* RuAl, (110) film, about 12 Å thick, with Ti for the outermost Al: rev-vdW-DF2 electron work function 5.01 eV
* Pt2Mo-type VNi2 [Immm], (001) face, 7.5 Å thick layer: GGA-PBEsol electron work function 5.00 eV
* Co2NiSi6 [P-3m1], (10-10) surface, 6.6 Å film: r²SCAN electron work function 4.93 eV
* Hf2Ta3C5 [Immm], (010) face, 4.5 Å thick layer: WC electron work function 3.15 eV
* TiOBr [Pmmn], 2D sheet, 2-layer slab: rev-vdW-DF2 electron work function 5.04 eV
* SrPtGe3 [I4mm], (100) face, 4.5 Å thick layer: GGA-PBEsol electron work function 4.10 eV
* BaCa [Pm-3m], (110) face, 16.4 Å thick layer: GGA-PBEsol electron work function 2.53 eV
* TaWSi4 [C2/m], (100) face, 12.0 Å thick layer: GGA-PBEsol electron work function 4.30 eV
* RuNiSi4 [P4/mmm], (101) face, 9.5 Å thick layer: GGA-PBE electron work function 5.11 eV
* 1T-PdTe2, (10-10) face, 14.0 Å thick layer: optB88-vdW electron work function 4.82 eV
* RuNiGeSi [P21], (100) face, 14.0 Å thick layer: vdW-DF electron work function 4.20 eV
* CuSn4 [Ccce], (110) surface, 5.6 Å film: PBE+D3 electron work function 4.23 eV
* HfZrSe2Te2 [P2/m], sheet, 1 layer: LDA (remark: doubtful) electron work function 5.10 eV
* SrNi2Ge2 [I4/mmm], (100) face, 12.4 Å thick layer: LDA electron work function 4.10 eV
* Hf2Cd [I4/mmm], (001) face, 6.9 Å thick layer: GGA-PBE electron work function 4.08 eV
* PTaC2, point defect Sn_P (4-fold site) in a sheet, substitution level 1/8: optB88-vdW (remark: doubtful) electron work function 5.70 eV
* SiWO4 [Cmmm], (100) face, 9.5 Å thick layer: GGA-PBEsol electron work function 5.32 eV
* LuY [R-3m], (10-10) face, 5.0 Å thick layer: GGA-PBEsol electron work function 3.24 eV
* BAlAsSb [R3m], (11-20) face, 5.8 Å thick layer: GGA-PBE electron work function 4.93 eV
* TaAl, thin (110)-oriented layer, ~12 Å thick ({100} of the parent cubic lattice), outermost Al replaced by In: LDA electron work function 4.31 eV
* 4H-Ge, (0001) face, hydrogen-terminated film, 20.0 Å thick: GGA-PBE electron work function 4.31 eV
* TiS2 [P-3m1], 2D sheet, 5-layer slab: SCAN electron work function 5.97 eV
* HfZr2N3 [Immm], (001) face, 19.3 Å thick layer: GGA-PBEsol electron work function 2.97 eV
* Fe2PCl [P4mm], 2D sheet, 2-layer slab: rev-vdW-DF2 (remark: doubtful) electron work function 4.84 eV
* InGaSb2 [Cm], (010) face, 11.4 Å thick layer: PBE+D4 electron work function 4.32 eV
* Fe2Co [Fmmm], (010) face, 6.0 Å thick layer: GGA-PBEsol electron work function 4.98 eV
* C54 TiSi2, (100) face, 6.0 Å thick layer: GGA-PBEsol electron work function 4.05 eV [measured: TiSi2 (Fddd): work function 3.95 eV]
* NiSi, thin (001)-oriented layer, thickness ≈ 14 Å, Co substituted for the outermost Ni: PBE+rVV10L electron work function 4.59 eV
* HfCoNiSi2 [C2/m], (010) surface, 3.7 Å film: WC electron work function 4.62 eV
* TiNiGe2, thin (110)-oriented layer, thickness t ≈ 10 Å (ordered-cell indices), Ir substitution at the outermost Ni sites: GGA-PBE electron work function 4.50 eV
* WMoO4 [Cmmm], (010) face, 10.5 Å thick layer: GGA-PBE electron work function 5.16 eV
* Ga-I, (100) face, 9.1 Å thick layer: BLYP electron work function 3.94 eV [measured: Ga (orthorhombic, Cmce): work function 4.2 eV]